Computed values

AlCaF₆ (Fm3̄m) by r2SCAN → a 8.079 Å, density 2.281 g/cm³, nearest-neighbor distance averaged over all atoms 1.848 Å, separation of the closest pair of atoms 1.791 Å
wolframite-type MgO₄W, Sr_Mg, 1 in 4 by HSE06 → a 4.842 Å, b 5.804 Å, c lattice constant 5.034 Å, average distance from the impurity site to the 6 nearest atoms 2.388 Å, ΔV/V (per-atom volumes) 7.821 %
VNiGe (Pnma) by r2SCAN → a 6.115 Å, b 3.541 Å, c lattice constant 7.095 Å, density 7.879 g/cm³, nearest-neighbor distance averaged over all atoms 2.382 Å, separation of the closest pair of atoms 2.296 Å
Ni₄PdPt₃ (P4mm) by PBEsol → a 2.682 Å, c lattice constant 14.21 Å
Ge₅Sn (P1), Si_Sn (site 2 of 2), 1 in 6 by r2SCAN → a 4.096 Å, b 8.197 Å, c lattice constant 9.164 Å, average distance from the impurity site to the 4 nearest atoms 2.425 Å, ΔV/V (per-atom volumes) -1.747 %
Mo₃Se₆Te₂W (P6̄m2), Sb_Te, 1 in 6 by r²SCAN+D3(BJ) → a 3.341 Å, c lattice constant 26.72 Å, average distance from the impurity site to the 3 nearest atoms 2.773 Å, ΔV/V (per-atom volumes) -0.483 %
HgNa₂Se₄Sn (I4̄) by r2SCAN → a 6.729 Å, c lattice constant 10.90 Å
Al₅As₄In₂P₃ (R3m), Si_P (next to 4 Al), 1 in 9 by r2SCAN → a 4.055 Å, c lattice constant 69.25 Å, average distance from the impurity site to the 4 nearest atoms 2.469 Å, ΔV/V (per-atom volumes) 0.652 %
Mo₂V₇W₂ (C2/m) by r2SCAN → a 12.68 Å, b 4.279 Å, c lattice constant 6.647 Å, density 9.801 g/cm³, nearest-neighbor distance averaged over all atoms 2.597 Å, conventional-cell β 120.6 deg
Br₂Cl₂Mn (P1̄), Bi_Mn, 1 in 6 by r²SCAN+rVV10 → a 6.208 Å, b 6.723 Å, c lattice constant 7.110 Å, average distance from the impurity site to the 6 nearest atoms 2.780 Å, ΔV/V (per-atom volumes) 5.427 %
AgLaSeTe (R3̄m) by HSE06 → a 4.809 Å, c lattice constant 35.62 Å, density 6.332 g/cm³, nearest-neighbor distance averaged over all atoms 2.913 Å, separation of the closest pair of atoms 2.905 Å
ClPrTe (P4/nmm), Se_Cl, 12.5% Se by PBEsol → a 4.409 Å, c lattice constant 8.090 Å, average distance from the impurity site to the 8 nearest atoms 3.030 Å, ΔV/V (per-atom volumes) 0.059 %